Relaxed structures from a DFT study of a recoiling Hf atom in HfO2; monoclinic baddeleyite structure, axes a < b < c, β = 99°, bonded to 7 O, 192-atom cell at 0 K, 38° from pointing at a bonded neighbour, on a line that passes 1.3 Å from the O atom 1.6 Å ahead

They can include metastable forms, forms that only their symmetry keeps from distorting, and reference structures, such as a clean host or a free molecule. Many lattices were held, and may come from another functional. Learned potentials proposed many of the starting structures, and made any amorphous part.

A supercell after a recoil (64 Hf and 128 O atoms), relaxed in r2SCAN:
192
Lattice="8.4685 0 10.3744 6.806 -5.1587 -10.4056 10.183 10.3175 -0.0208" pbc="T T T"
Hf 15.743 5.161 -9.308
Hf 7.721 -2.636 -8.885
Hf 12.883 2.59 -8.944
O 9.58 -1.528 -8.747
O 14.474 3.724 -8.635
O 6.055 -3.618 -8.028
O 11.341 1.468 -7.981
O 16.781 4.001 -7.872
O 11.922 -1 -7.783
O 8.674 -3.047 -7.056
O 13.603 1.954 -7.028
Hf 10.526 -2.172 -6.881
Hf 15.343 3.079 -6.754
Hf 12.496 0.449 -6.324
O 19.291 4.575 -6.198
O 14.158 -0.672 -6.053
O 9.315 -0.617 -6.099
O 14.039 4.493 -6.047
Hf 7.841 -1.789 -5.822
O 10.889 -3.592 -5.389
O 10.898 1.537 -5.363
O 15.909 1.476 -5.358
O 15.623 6.759 -5.151
O 11.455 -1.115 -5.116
O 16.273 3.936 -5.068
O 11.254 4.032 -5.144
O 6.091 -1.232 -4.98
O 8.025 -3.599 -4.586
O 8.151 1.365 -4.491
O 13.168 1.062 -4.413
Hf 19.645 5.304 -4.443
O 13.018 6.149 -4.387
Hf 9.841 0.046 -4.161
Hf 14.834 5.1 -4.208
Hf 14.867 -0.034 -4.148
Hf 9.708 5.088 -4.104
Hf 11.982 -2.631 -3.734
Hf 11.972 2.558 -3.716
Hf 17.026 2.583 -3.75
Hf 11.925 7.674 -3.709
O 8.441 -1.325 -3.629
Hf 6.547 -2.707 -3.502
O 18.714 3.766 -3.499
O 3.465 -1.582 -3.403
O 13.69 -1.529 -3.43
Hf 6.75 2.587 -3.396
O 13.634 3.622 -3.421
O 8.471 3.727 -3.252
O 10.369 -3.7 -2.818
O 15.472 1.436 -2.755
O 10.395 1.461 -2.742
O 10.356 6.554 -2.743
O 10.842 -1.046 -2.558
O 5.259 1.37 -2.639
O 15.332 6.495 -2.581
O 15.99 -1.076 -2.508
O 21.112 4.038 -2.499
O 10.875 4.075 -2.518
O 15.965 4.066 -2.491
O 5.713 -1.12 -2.424
O 17.806 1.919 -1.896
O 17.785 6.973 -1.894
O 12.682 -3.232 -1.825
O 12.684 1.892 -1.819
O 12.595 7.102 -1.757
O 7.62 1.817 -1.741
Hf 9.318 -2.22 -1.628
Hf 14.386 2.985 -1.571
Hf 19.512 3.026 -1.612
Hf 14.403 -2.167 -1.536
Hf 9.33 2.982 -1.509
Hf 14.3 8.132 -1.471
Hf 16.638 0.43 -1.174
Hf 21.715 5.537 -1.178
Hf 11.557 0.377 -1.095
Hf 16.565 5.519 -1.064
Hf 11.49 5.552 -1.099
Hf 6.386 0.318 -1.041
O 18.375 -0.611 -0.929
O 13.228 4.497 -0.851
O 23.422 4.475 -0.876
O 8.103 -0.787 -0.843
O 13.276 -0.656 -0.8
O 3.068 -0.604 -0.837
O 8.117 4.428 -0.768
O 18.269 4.433 -0.836
O 15.065 -3.633 -0.185
O 15.065 1.517 -0.162
O 20.198 1.556 -0.207
O 20.113 6.69 -0.236
O 4.871 1.505 -0.103
O 9.966 1.469 -0.14
O 9.929 6.668 -0.136
O 14.979 6.669 -0.07
O 10.459 -1.162 0.039
O 20.61 4.049 0.042
O 10.48 9.183 0.024
O 5.331 -1.162 0.135
O 5.377 4.01 0.082
O 10.45 3.984 0.074
O 15.505 4.035 0.111
O 15.565 -1.109 0.159
O 17.458 1.136 0.611
O 22.418 6.206 0.727
O 17.356 6.25 0.717
O 2.049 0.99 0.833
O 7.195 0.996 0.789
O 12.296 1.055 0.8
O 12.188 6.12 0.813
O 7.21 6.218 0.785
Hf 8.878 -0.112 1.038
Hf 19.122 0.009 0.985
Hf 19.073 5.157 0.99
Hf 3.756 -0.048 1.095
Hf 8.906 5.126 1.074
Hf 13.893 5.126 1.054
Hf 14.022 -0.019 1.151
Hf 16.243 2.53 1.331
Hf 11.106 -2.625 1.435
Hf 6.084 2.534 1.445
Hf 11.02 2.495 1.458
Hf 16.135 7.662 1.506
Hf 11.046 7.762 1.504
O 12.875 8.661 1.67
O 7.668 -1.559 1.777
O 12.794 -1.483 1.773
O 7.782 3.58 1.756
O 12.769 3.584 1.762
O 17.884 3.741 1.779
O 4.526 1.406 2.43
O 9.486 1.383 2.436
O 19.685 6.6 2.391
O 14.738 1.503 2.488
O 14.617 6.468 2.49
O 9.505 6.554 2.475
O 20.251 4.131 2.625
O 9.996 -1.1 2.653
O 10.057 4.059 2.686
O 15.115 9.198 2.693
O 15.166 3.901 2.828
O 15.207 -1.229 2.867
O 17.277 1.703 3.06
O 16.956 6.921 3.336
O 21.926 7.071 3.334
O 6.73 1.914 3.402
O 11.713 1.866 3.386
O 11.791 7.089 3.402
Hf 18.823 2.976 3.536
Hf 13.279 2.985 3.642
Hf 18.623 8.08 3.609
Hf 13.466 -2.294 3.655
Hf 8.468 2.944 3.662
Hf 13.495 8.175 3.666
Hf 5.589 0.332 4.116
Hf 10.601 0.308 4.089
Hf 15.704 5.542 4.107
Hf 10.616 5.589 4.072
Hf 20.826 5.562 4.075
Hf 15.921 2.221 4.262
O 7.288 -0.732 4.362
O 12.35 -0.677 4.352
O 12.392 4.56 4.354
O 17.238 3.999 4.471
O 9.076 1.47 5.049
O 19.195 6.615 5.01
O 14.091 1.611 5.133
O 14.188 6.654 5.055
O 9.589 -1.207 5.258
O 9.623 3.978 5.29
O 14.727 3.955 5.331
O 14.699 9.198 5.291
O 16.521 6.198 5.905
O 6.342 1.023 5.991
O 11.337 0.984 6.005
O 11.402 6.204 5.985
Hf 13.067 -0.035 6.221
Hf 8.035 -0.056 6.255
Hf 13.085 5.148 6.27
Hf 10.222 2.532 6.691
Hf 15.3 7.752 6.663
O 11.983 3.559 6.924
O 17.055 8.757 6.928
O 8.659 1.425 7.647
O 13.758 6.59 7.624
O 19.348 9.246 7.833
O 14.209 4.097 7.928
O 16.092 7.028 8.536
O 10.929 1.94 8.617
Hf 17.775 8.144 8.827
Hf 12.63 2.966 8.899
Hf 9.773 0.391 9.275
Hf 14.922 5.586 9.283
